Calculated properties

freestanding (001)-oriented monoclinic HfO2 (P21/c) thin film with a thickness of 6 cation layers, 1 O per face in a 26 Å² surface unit cell, each replaced with 2 Cl
functional: PBEsol on r2SCAN+rVV10 geometries
remark: not checked against measurements
surface energy σ (mean of both faces, relative to the crystal and free HCl and H2O at 0 K): 0.74 J m-2
energy above the monoclinic bulk (space group P21/c), with HCl and H2O referenced to the free molecules at 0 K: 202.9 meV per cation
reaction energy relative to the bare film per O replaced by 2 Cl, consuming HCl and releasing H2O (negative if favorable): -1.579 eV
absolute vacuum-level difference between the two surfaces: 0.00 eV

a free-standing (011) film of 8 cation layers cut from monoclinic (P21/c) ZrO2, with 3 H2O taken up on each face per 38 Å² cell
functional: PBEsol on r2SCAN+rVV10 geometries
remark: the same calculation in r2SCAN+rVV10 missed its lab check
surface energy σ (mean of both faces, relative to the crystal and free H2O at 0 K): -0.26 J m-2
mean H2O uptake energy per molecule, relative to the adsorbate-free film (negative if downhill): -1.377 eV

free-standing (100) slab of antipolar orthorhombic (Pbca) Hf0.5Zr0.5O2 with 3 cation layers, pristine surface, alternating planes of hafnium and zirconium, indexed using lattice parameters 10.0, 5.2 and 5.1 Å
functional: HSE06 on r2SCAN+rVV10 geometries
remark: not checked against measurements; it may have no barrier to the lower form; only metastable
surface energy σ (mean of both faces): 2.11 J m-2
energy difference E − E_m (m: bulk monoclinic P21/c phase): 1218.3 meV per cation
absolute vacuum-level difference between the two surfaces: 0.23 eV